compound  space group  case  theory  result
monoclinic BiSb3S3Te3  Cm  isolated sheet, number of layers: 1  PBE+D3(BJ)  average nearest-neighbor distance 2.844 Å; height difference Δz between the highest and lowest atoms 7.209 Å; cell length a 4.087 Å; lattice constant b 7.050 Å
RbMoRuAs2  I-4m2  (100) surface, 5.8 Å film  GGA-PBE  average nearest-neighbor distance 2.709 Å; slab thickness d between the centres of the outermost atoms 4.587 Å; closest atom–atom distance 2.434 Å
SiGe3H  -  isolated sheet, outermost H replaced by Br  GGA-PBEsol  average nearest-neighbor distance 2.370 Å; height difference Δz between the highest and lowest atoms 15.17 Å; substituent–host nearest-neighbor distance in the film 2.315 Å
cubic W  Im-3m  (111) facet, 16.4 Å thick  GGA-PBEsol  average nearest-neighbor distance 2.639 Å; slab thickness d between the centres of the outermost atoms 14.93 Å; closest atom–atom distance 2.482 Å
rhombohedral Sb  R-3m  (10-11) facet, 7.2 Å thick  GGA-PBE  average nearest-neighbor distance 2.969 Å; slab thickness d between the centres of the outermost atoms 5.235 Å; closest atom–atom distance 2.969 Å
SiP  -  sheet  GGA-PBE  average nearest-neighbor distance 2.278 Å; height difference Δz between the highest and lowest atoms 4.727 Å; cell length a 3.533 Å; lattice constant b 20.55 Å; average nearest-neighbor distance around Si (CN = 4) 2.302 Å
cubic Pt3Gd  Pm-3m  (111) facet, 9.4 Å thick  GGA-PBEsol  average nearest-neighbor distance 2.827 Å; slab thickness d between the centres of the outermost atoms 7.460 Å; closest atom–atom distance 2.813 Å
SnGeSe2  P21/m  sheet, 2 layers  rev-vdW-DF2  average nearest-neighbor distance 2.643 Å; height difference Δz between the highest and lowest atoms 19.85 Å; average interlayer spacing 11.36 Å
orthorhombic WTa2Si6  C222  (001) facet, 6.6 Å thick  GGA-PBE  average nearest-neighbor distance 2.580 Å; slab thickness d between the centres of the outermost atoms 4.516 Å; closest atom–atom distance 2.539 Å
trigonal SnPb2Se3  P-3m1  (11-20) facet, 8.5 Å thick  GGA-PBEsol  average nearest-neighbor distance 2.806 Å; slab thickness d between the centres of the outermost atoms 6.321 Å; closest atom–atom distance 2.748 Å
ferroelectric orthorhombic HfO2  -  (100) facet, 5.2 Å thick  GGA-PBEsol  average nearest-neighbor distance 1.993 Å; slab thickness d between the centres of the outermost atoms 4.489 Å; closest atom–atom distance 1.988 Å
Cr2CN  P-3m1  (0001) surface, 8.1 Å film  GGA-PBE  average nearest-neighbor distance 1.904 Å; slab thickness d between the centres of the outermost atoms 6.120 Å; closest atom–atom distance 1.876 Å
orthorhombic WSiGe  Pmmn  (010) facet, 8.1 Å thick  GGA-PBE  average nearest-neighbor distance 2.609 Å; slab thickness d between the centres of the outermost atoms 7.033 Å; closest atom–atom distance 2.519 Å
orthorhombic Ti2CN  Pmmn  (100) facet, 9.0 Å thick  GGA-PBEsol  average nearest-neighbor distance 2.034 Å; slab thickness d between the centres of the outermost atoms 7.550 Å; closest atom–atom distance 1.961 Å
TaB  -  (001) slab, ~8 Å thick, outermost Ta replaced by Mo  GGA-PBEsol  average nearest-neighbor distance 2.045 Å; height difference Δz between the highest and lowest atoms 6.074 Å; substituent–host nearest-neighbor distance in the film 2.269 Å
rhombohedral Zr2CO  R-3m  (10-10) facet, 3.8 Å thick  GGA-PBE  average nearest-neighbor distance 2.172 Å; slab thickness d between the centres of the outermost atoms 3.591 Å; closest atom–atom distance 2.138 Å